DFT results

bare Cu(111), reaction HfCp(NMe2)3 → C11H22HfN3* + H* (by C-H scission; HfCp(NMe2)3 = (cyclopentadienyl)tris(dimethylamido)hafnium) at a full inhibitor layer of 1-octanethiol (bound by OctSH → C8H17S* + ½ H2; 6.1 per nm²), 1.48 nm² cell, gas at 10 Pa / transition-state theory on r²SCAN+rVV10 (remark: not checked against measurements; a structure isn't fully relaxed; a surface atom is drawn up, over an unknown barrier; from a constrained structure, not a true saddle; its electronic state is in doubt; with estimated vibrations) / base-10 logarithm of the Arrhenius A factor for reaction from the adsorbed precursor state in s⁻¹ at 250 °C 12.7 / base-10 logarithm of the unimolecular rate constant from the adsorbed state in s⁻¹ at 250 °C -35.6
bare W(110), reaction [CH3O3S]* + Hf(NMe2)4 → NMe2* + [CH3O3S]Hf(NMe2)3* (Hf(NMe2)4 = tetrakis(dimethylamido)hafnium) at a full inhibitor layer of methanesulfonic acid (bound by MeSO3H → CH3SO3* + ½ H2; 6.1 per nm²), 1.48 nm² cell, gas at 10 Pa / transition-state theory on r²SCAN+rVV10 (remark: not checked against measurements; an inhibitor lifts off the surface, over an unknown barrier; from a constrained structure, not a true saddle; includes a rearrangement of the surface; with estimated vibrations) / base-10 logarithm of the Arrhenius A factor for reaction from the adsorbed precursor state in s⁻¹ at 250 °C 8.5 / base-10 logarithm of the unimolecular rate constant from the adsorbed state in s⁻¹ at 250 °C -61.3
a-HfO2 with an OH site density of 6.7 sites/nm², reaction O-H* + Ru(tmm)(CO)3 → O-Ru(CO)3(tmm·H)* (Ru(tmm)(CO)3 = tricarbonyl(trimethylenemethane)ruthenium) at a full inhibitor layer of (dimethylamino)trimethylsilane (bound by SiMe3(NMe2) + H* → SiC3H9* + C2H7N; 2.5 per nm²), less one molecule per cell,, 1.19 nm² surface unit cell, gas-phase pressure of 10 Pa / transition-state theory on r²SCAN+rVV10 (remark: not checked against measurements; one patch of a glass that a learned potential made; with estimated vibrations) / base-10 logarithm of the Arrhenius A factor for reaction from the adsorbed precursor state in s⁻¹ at 250 °C 11.9 / base-10 logarithm of the unimolecular rate constant from the adsorbed state in s⁻¹ at 250 °C -5.6
a-Al2O3 with an OH site density of 7.2 sites/nm², reaction MoCl5 → MoCl4* + Cl* at a full inhibitor layer of methanesulfonic acid (bound by MeSO3H + OH* → CH3SO3* + H2O; 3.6 per nm²), less one molecule per cell,, 1.11 nm² surface unit cell, gas-phase pressure of 10 Pa / transition-state theory on r²SCAN+rVV10 (remark: not checked against measurements; an unconfirmed saddle; one patch of a glass that a learned potential made; the slab has a lower form; with estimated vibrations) / base-10 logarithm of the Arrhenius A factor for reaction from the adsorbed precursor state in s⁻¹ at 400 °C 11.1 / base-10 logarithm of the unimolecular rate constant from the adsorbed state in s⁻¹ at 400 °C 5.8
clean Ru(0001), reaction [C6H6N]* + AlMe3 → Me* + [C6H6N]AlMe2* (AlMe3 = trimethylaluminium) at a full inhibitor layer of aniline (bound by aniline → C6H6N* + ½ H2; 1.9 per nm²), 1.57 nm² surface unit cell, gas-phase pressure of 10 Pa / transition-state theory on r²SCAN+rVV10 (remark: not checked against measurements; a higher saddle may lie on the way; from a constrained structure, not a true saddle; with estimated vibrations) / base-10 logarithm of the Arrhenius A factor for reaction from the adsorbed precursor state in s⁻¹ at 250 °C 13.1 / base-10 logarithm of the unimolecular rate constant from the adsorbed state in s⁻¹ at 250 °C 8.8
clean Co(0001), reaction [C6H5N]H* + CoCp2 → [C6H5N]Co(C5H5)* + CpH (CoCp2 = bis(cyclopentadienyl)cobalt) at a full inhibitor layer of aniline (bound by aniline → C6H6N* + ½ H2; 2.0 per nm²), less one molecule per cell,, 1.47 nm² surface unit cell, gas-phase pressure of 10 Pa / transition-state theory on r²SCAN+rVV10 (remark: not checked against measurements; a structure isn't fully relaxed; from a constrained structure, not a true saddle; with estimated vibrations) / base-10 logarithm of the Arrhenius A factor for reaction from the adsorbed precursor state in s⁻¹ at 250 °C 11.2 / base-10 logarithm of the unimolecular rate constant from the adsorbed state in s⁻¹ at 250 °C -16.6
a-SiO2 with an OH site density of 4.1 sites/nm², reaction O-[C3H9Si]* + RuCpEt(CO)2 → O-Ru(C5H5)(CO)2* + [C3H9Si]Et (RuCpEt(CO)2 = dicarbonyl(cyclopentadienyl)(ethyl)ruthenium) at a full inhibitor layer of (dimethylamino)trimethylsilane (bound by SiMe3(NMe2) + H* → SiC3H9* + C2H7N; 2.8 per nm²), less one molecule per cell,, 1.45 nm² surface unit cell, gas-phase pressure of 10 Pa / transition-state theory on r²SCAN+rVV10 (remark: not checked against measurements; from a constrained structure, not a true saddle; one patch of a glass that a learned potential made; the slab has a lower form; with estimated vibrations) / base-10 logarithm of the Arrhenius A factor for reaction from the adsorbed precursor state in s⁻¹ at 250 °C 12.6 / base-10 logarithm of the unimolecular rate constant from the adsorbed state in s⁻¹ at 250 °C -34.4
amorphous Si3N4 with surface densities of 4.3 NH2 and 4.3 NH per nm², reaction Mo(CO)6 → Mo(CO)5* + CO at a full inhibitor layer of acetylacetone (enol) (bound by Hacac + NH2* → C5H7O2* + NH3; 3.4 per nm²), less one molecule per cell,, 1.16 nm² surface unit cell, gas-phase pressure of 10 Pa / transition-state theory on r²SCAN+rVV10 (remark: not checked against measurements; from a constrained structure, not a true saddle; its edge-sharing tetrahedra may be unusually reactive; one patch of a glass that a learned potential made; the slab has a lower form; with estimated vibrations) / base-10 logarithm of the Arrhenius A factor for reaction from the adsorbed precursor state in s⁻¹ at 250 °C 12.2 / base-10 logarithm of the unimolecular rate constant from the adsorbed state in s⁻¹ at 250 °C -6.5
clean Mo(110), reaction MoO2Cl2 → MoO2Cl* + Cl* at a full inhibitor layer of acetylacetone (enol) (bound by Hacac → C5H7O2* + ½ H2; 3.3 per nm²), 1.54 nm² surface unit cell, gas-phase pressure of 10 Pa / transition-state theory on r²SCAN+rVV10 (remark: not checked against measurements; an unconfirmed saddle; the adsorbed precursor is ionized, so this holds only at about one per cell; with estimated vibrations) / base-10 logarithm of the Arrhenius A factor for reaction from the adsorbed precursor state in s⁻¹ at 400 °C 11.5 / base-10 logarithm of the unimolecular rate constant from the adsorbed state in s⁻¹ at 400 °C 2.1
hydroxylated m-ZrO2(-111) with 4.5 × 10¹⁴ bridging OH/cm², reaction [C5H7O2]* + MoO2Cl2 → Cl* + [C5H7O2]MoO2Cl* at a full inhibitor layer of acetylacetone (enol) (bound by Hacac + OH* → C5H7O2* + H2O; 3.0 per nm²), less one molecule per cell,, 1.33 nm² surface unit cell, gas-phase pressure of 10 Pa / transition-state theory on r²SCAN+rVV10 (remark: not checked against measurements; the reference layer relaxed to a lower form; with estimated vibrations) / base-10 logarithm of the Arrhenius A factor for reaction from the adsorbed precursor state in s⁻¹ at 400 °C 13.2 / base-10 logarithm of the unimolecular rate constant from the adsorbed state in s⁻¹ at 400 °C 4.3
clean TiN(100), reaction Mo(PhEt)2 → Mo(PhEt)* + PhEt* (Mo(PhEt)2 = bis(ethylbenzene)molybdenum) at a full inhibitor layer of butylphosphonic acid (bound by BuPO3H2 → PC4H10O3* + ½ H2; 5.6 per nm²), 1.78 nm² surface unit cell, gas-phase pressure of 10 Pa / transition-state theory on r²SCAN+rVV10 (remark: not checked against measurements; a surface atom is drawn up, over an unknown barrier; from a constrained structure, not a true saddle; its electronic state is in doubt; the inhibitors move aside, over an unknown barrier; with estimated vibrations) / base-10 logarithm of the Arrhenius A factor for reaction from the adsorbed precursor state in s⁻¹ at 250 °C 12.8 / base-10 logarithm of the unimolecular rate constant from the adsorbed state in s⁻¹ at 250 °C -92.0
a-Ta2O5 with an OH site density of 4.7 sites/nm², reaction Hf(OtBu)4 → Hf(OtBu)3* + OtBu* (Hf(OtBu)4 = tetrakis(tert-butoxo)hafnium), 1.27 nm² surface unit cell, gas-phase pressure of 10 Pa / transition-state theory on r²SCAN+rVV10 (remark: this method missed its lab check on sticking probabilities; crowded by its periodic images; one patch of a glass that a learned potential made; the slab has a lower form; with estimated vibrations) / base-10 logarithm of the Arrhenius A factor for reaction from the adsorbed precursor state in s⁻¹ at 250 °C 10.6 / base-10 logarithm of the unimolecular rate constant from the adsorbed state in s⁻¹ at 250 °C 4.4